rhombohedral AuMn2N (space group No. 166), neutral point defect V_Au, 28-site supercell by r²SCAN => mean radial shift ⟨Δr⟩ of the defect's first neighbours (negative if inward) -0.037 Å, greatest distance moved by any host atom 0.058 Å
rhombohedral barium hexafluoroplumbate (space group No. 166), neutral point defect V_F, 24 atoms per supercell, pure elements as reference by PBEsol+D3(BJ) (remark: doubtful: it includes the strain energy of another functional's geometry) => formation enthalpy 2.95 eV
orthorhombic Co3RhSc2Sn2 (space group No. 69) by GGA-PBEsol => magnetic moment 0.18 Bohr magnetons per atom
GdCu (space group Pm-3m), (110) surface, 12.2 Å film by HSE => D(E) averaged from about 0.2 eV below to about 0.2 eV above EF 0.694 states/eV per atom, spin polarization P close to the Fermi level 15.69 %, maximum site-projected spin moment 7.335 Bohr magnetons
tetragonal Al4Ge2RhY2 (space group No. 139), (101) surface plane, 8.1-Å-thick slab by r2SCAN+rVV10 => E_vac − EF 4.03 eV
trigonal Mo6Ta2Ti (space group No. 162), point defect Cr_Mo, 1 in every 18 substituted by HSE => D(E) averaged from about 0.4 eV below to about 0.4 eV above EF 0.554 states/eV per atom
HfPt2O6 (space group P-31m), (10-11) surface, 12.5 Å film by r²SCAN => surface energy γ 1.63 J/m^2
cubic CoInSb (space group No. 216), neutral point defect In_i, 24 atoms per supercell, pure elements as reference by MS0 (remark: doubtful: it includes the strain energy of another functional's geometry) => formation enthalpy 2.62 eV
orthorhombic Mg3SSe2 (space group No. 71), (010) surface plane, 10.7-Å-thick slab by GGA-PBEsol => ionization potential (IP) 5.22 eV
rhombohedral GeNi3PtSi3 (space group No. 146), neutral point defect V_Ge, 32 atoms per supercell, pure elements as reference by GGA-PBEsol => formation enthalpy -0.88 eV
cubic CoIrMgZr (space group No. 216) by HSE => D(E) averaged from about 0.4 eV below to about 0.4 eV above EF 0.188 states/eV per atom
HfNb7C6Si2 (space group P3m1) by GGA-PBEsol => D(E) averaged from about 0.4 eV below to about 0.4 eV above EF 0.397 states/eV per atom, isotropic shear modulus μ (Hill approximation) 146.3 GPa, Hill-averaged Young's modulus 367.0 GPa, second-order elastic constant C11 422.8 GPa, second-order elastic constant C12 159.8 GPa, second-order elastic constant C13 177.8 GPa
V2Se3, sheet by HSE (remark: doubtful: the k-points may have missed a band edge, or a crossing of bands) => calculated E_gap (HOMO-LUMO) 0.070 eV
orthorhombic BiSb3Te6 (space group No. 44), (100) surface plane, 6.5-Å-thick slab by SCAN+rVV10 (remark: doubtful: it includes the strain energy of another functional's geometry) => surface energy γ 0.39 J/m^2
YZrAs (space group P4/nmm) by LDA => D(E) averaged from about 0.4 eV below to about 0.4 eV above EF 0.822 states/eV per atom
SrAgAl3Ga3 (space group P4mm) by HSE => calculated energy band gap 0.00 eV
cubic Al3Fe5 (space group No. 229) by GGA-PBEsol => unit-cell parameter a 5.631 Å
monoclinic As2Ga3In2N3 (space group No. 8), (010) surface plane, 5.4-Å-thick slab by HSE (remark: doubtful: it includes the strain energy of another functional's geometry) => surface energy γ 0.72 J/m^2
B-vanadium(V) oxide (space group No. 15), point defect N_O (site 1 of 3), dopant: N, 10% by HSE => total spin magnetic moment of the cell 1 Bohr magnetons, maximum site-projected spin moment 0.758 Bohr magnetons
monoclinic BaPdSSe (space group No. 11) by r²SCAN => ΔHf -1.41 eV atom⁻¹
tetragonal HfN3Y2 (space group No. 139), (001) surface plane, 14.1-Å-thick slab by GGA-PBEsol => calculated energy band gap 0.00 eV
monoclinic GeSeTe (space group No. 11) by MACE-MPA-0 (machine-learned potential) (remark: doubtful: it includes the strain energy of another functional's geometry) => ΔHf -0.08 eV atom⁻¹
cubic AlCr6P (space group No. 200), neutral point defect V_P, 32-site supercell by HSE => D(E) averaged from about 0.4 eV below to about 0.4 eV above EF 0.506 states/eV per atom
rhombohedral HfNi2Si2Ti (space group No. 160), neutral point defect V_Ni (next to 3 Hf, 4 Si and 1 Ti), 24 atoms per supercell, pure elements as reference by AM05 (remark: doubtful: it includes the strain energy of another functional's geometry) => formation enthalpy 1.77 eV